Computed values

When substitutional In on the Ti site (InTi) in a sheet of titanium(IV) sulfide (substitution level 1/12) is calculated with PBE, the workfunction is 6.11 eV. When a 2D sheet of zirconium tin sulfide ZrSn₂S₆ (C2/m, monoclinic) (1 ML) is calculated with r²SCAN+D3(BJ), the cleavage energy Ecl is 0.29 J/m^2. When wurtzite-derived Zn₃MoN₄ is calculated with GLLB-SC, the CBM effective mass is 1.62 m₀. When a sheet of BiSb3Se3Te3 (Cm) (1 layer) is calculated with r2SCAN (remark: doubtful: it includes the strain energy of another functional's geometry), the E_form is -0.20 eV per atom. We ran PET-OMAD-S (machine-learned potential) on the (110) surface of thortveitite-type indium digermanate (C2/m, monoclinic) (10.6 Å thin film) and found that its surface energy γ is 0.94 J/m^2. When Ga2TeSe (P3m1) is calculated with MACE-MPA-0+D3(BJ) (machine-learned potential), the modulus of rigidity (Hill average) is 18.56 GPa, the VRH-averaged elastic modulus E is 46.27 GPa, the elastic stiffness constant C11 is 70.75 GPa, the elastic stiffness constant C12 is 21.82 GPa, the elastic stiffness constant C13 is 14.42 GPa and the elastic stiffness constant C33 is 41.82 GPa. We ran PBEsol on the (101̄0) surface of intermetallic CrFe₂ (P3̄m1, trigonal) (3.4 Å thin film) (remark: doubtful) and found that its mean density of states in a window of roughly ±0.2 eV centred on EF is 1.397 states/eV per atom, its spin polarization near the Fermi level is 7.69 % and its maximum local spin moment is 2.280 μ_B. When a neutral C-on-Si antisite (CSi) (site 1 of 2) in Ge₃Si₂C (P3m1, trigonal) (cell size N_atoms = 24) is calculated with PBE, the mean density of states in a window of roughly ±0.4 eV centred on EF is 0.126 states/eV per atom. We ran PBE on substitutional Hf on the Bi site (HfBi) in bismuth(V) fluoride (I4/m, tetragonal) (substitution level 1/4) and found that its cell spin magnetic moment is 1 μ_B and its maximum local spin moment is 0.497 μ_B. When ordered HfGe₀.₅Si₀.₅O₄ (I4̄, tetragonal) is calculated with LAK (remark: doubtful), the hole effective mass mh* harmonically averaged over directions is 1.553 m₀. When a neutral In-on-Bi antisite (InBi) in a sheet of bismuth indium selenide BiInSe₃ (supercell size: 35 atoms, reference: pure elements) is calculated with MACE-MPA-0 (machine-learned potential), the defect formation energy is -0.30 eV. We ran PBEsol on a neutral He interstitial in Ge5C (P3m1) (24-atom cell, Ge-rich) and found that its defect formation energy is 0.81 eV.